First-principles data

compound, symmetry, functional, density of states within about 0.4 eV of the Fermi level [states/eV per atom]
cubic AsCu3Se4, "P-43m, cubic", optB88-vdW, 0.476